* Ge1 N4 Si2 [Pm]: DFT-PBE calculated smallest direct gap 3.466 eV
* SnPbCl4 [P2/m]: DFT (LDA) calculated smallest direct gap 2.368 eV
* Ge2 Sb1 Sc1 Te5 [P3m1], +1.5% shear strain between [11-20] and [0001]: DFT-PBE calculated smallest direct gap 0.416 eV
* Ba2 O6 Sn1 Ti1 [P4/mmm], +1.2% uniaxial strain along [001]: SCAN calculated smallest direct gap 3.228 eV
* δ-CsPbI3 [Pnma]: PBE0@PBE calculated smallest direct gap 3.888 eV
* In1 La1 Mg1 O4 [I4mm], on the lattice of MgLaYO4: TPSS calculated smallest direct gap 1.688 eV
* As1 Ga1 P2, two-dimensional structure, +0.75% uniaxial strain along a shortest lattice vector: HSE06@PBE calculated smallest direct gap 1.149 eV
* lithia (Li₂O) [Pn3̄m]: DFT-PBE calculated smallest direct gap 3.063 eV
* Cs2 F2 H2 Mg1 [I4/mmm], +1.5% uniaxial strain along [001]: HSE06@PBE calculated smallest direct gap 4.907 eV
* Br1 Cl5 Cs2 Pb2 [Cmmm], +4.5% shear strain between [010] and [100]: PBE0@PBE calculated smallest direct gap 3.187 eV
* 2H-tungsten telluride [P6₃/mmc], -1.5% biaxial strain in the (0001) plane: DFT-PBE calculated smallest direct gap 1.173 eV
* SiGe [P-6m2], at 0.5 GPa: GFN1-xTB (tight binding) (remark: doubtful: the gap is so narrow that the bands may be crossed or inverted) calculated smallest direct gap 0.445 eV
* Ga5AlAs6 [P3m1], -2.4% biaxial strain in the (0001) plane: HSE06@PBE calculated smallest direct gap 1.591 eV
* WMoSTe3 [P3m1]: rVV10 (remark: doubtful: the gap is so narrow that the bands may be crossed or inverted) calculated smallest direct gap 0.290 eV
* Li2TaNbO6 [P4/m]: PW91 calculated smallest direct gap 2.387 eV
* N2 Pb1 Ti1 [P3m1]: DFT-PBE calculated smallest direct gap 0.470 eV